Computed values

| compound | symmetry | system | functional | result |
|---|---|---|---|---|
| W3Mo2 | Fmmm | -2% biaxial strain in the (001) plane | PBEsol | longest distance from W to its first shell of neighbours 2.749 Å; strain normal to the (001) plane 1.679 % |
| monoclinic ordered NbW₀.₇₅Mo₀.₂₅ | Pm, monoclinic | -4.5% equibiaxial strain in (001) | r²SCAN | longest distance from W to its first shell of neighbours 2.995 Å; strain normal to the (001) plane 6.144 % |
| orthorhombic VW₃ | Cmmm, orthorhombic | -0.5% equibiaxial strain in (001) | PBEsol | longest distance from W to its first shell of neighbours 3.152 Å; strain normal to the (001) plane 0.461 % |
| orthorhombic O₅TiW | Amm2, orthorhombic | +3.6% equibiaxial strain in (001) | PBEsol | longest distance from W to its first shell of neighbours 1.984 Å; strain normal to the (001) plane -2.042 % |
| monoclinic Mo₅W₂ | C2/m, monoclinic | under an applied pressure of 2.5 GPa | r²SCAN | longest distance from W to its first shell of neighbours 2.736 Å; change in volume -0.858 % |
| orthorhombic ordered W₀.₂₅Mo₀.₇₅Se₂ | Pmm2, orthorhombic | -0.75% equibiaxial strain in (010) | r²SCAN+rVV10 | longest distance from W to its first shell of neighbours 2.529 Å |
| orthorhombic MoSe₆Te₂W₃ | Pmm2, orthorhombic | uniaxially strained by -2% along [001] | PBE+D3(BJ) | longest distance from W to its first shell of neighbours 2.705 Å; mean transverse strain 0.369 % |
| orthorhombic ordered W₀.₅Mo₀.₅O₃ | Amm2, orthorhombic | - | rev-vdW-DF2 | longest distance from W to its first shell of neighbours 1.946 Å |
| orthorhombic N₂TaW | Pmm2, orthorhombic | - | r²SCAN | longest distance from W to its first shell of neighbours 2.212 Å |
| orthorhombic MoO₉W₂ | Cmmm, orthorhombic | +1% equibiaxial strain in (001) | PBE | longest distance from W to its first shell of neighbours 1.936 Å; strain normal to the (001) plane -0.117 % |
| monoclinic GeO₆SiW | P2, monoclinic | under an applied pressure of 3 GPa | rev-vdW-DF2 | longest distance from W to its first shell of neighbours 1.838 Å; change in volume -9.975 % |
| orthorhombic ordered W₀.₅Mo₀.₅N | Pmm2, orthorhombic | - | PBEsol | longest distance from W to its first shell of neighbours 2.177 Å |
| monoclinic CdO₈W₂Zn | P2, monoclinic | uniaxially strained by +0.8% along [001] | PBE | longest distance from W to its first shell of neighbours 2.119 Å; mean transverse strain -0.349 % |
| Ti2W5 | Fmmm | - | PBEsol | longest distance from W to its first shell of neighbours 2.739 Å |
| monoclinic Mo₂NbS₈W | Cm, monoclinic | uniaxially strained by -2.4% along [010] | PBE+D3(BJ) | longest distance from W to its first shell of neighbours 2.401 Å; mean transverse strain 0.474 % |
| orthorhombic O₄TiW | Cmmm, orthorhombic | uniaxially strained by +3% along [100] | PBE | longest distance from W to its first shell of neighbours 2.029 Å; mean transverse strain -0.547 % |